W (110), bare, pentakis(dimethylamido)tantalum adsorbed, 1.13 nm² surface unit cell | r2SCAN+rVV10 (remark: the adsorbed molecule has a nearly broken bond) | d_min(N_molecule–W_surface) 2.20 Å | d_min(Ta_molecule–W_surface) 2.96 Å | d_min(C_molecule–W_surface) 2.66 Å | maximum adsorption-induced Ta–N bond stretching in the molecule 24 % | Q_Bader(adsorbate) -0.85 e